compound, symmetry, system, method, calculated smallest direct gap [eV]
Al4PAs3, "Pmm2, no. 25", biaxially strained by +3% in the (001) plane, GW (G0W0@PBE), 1.702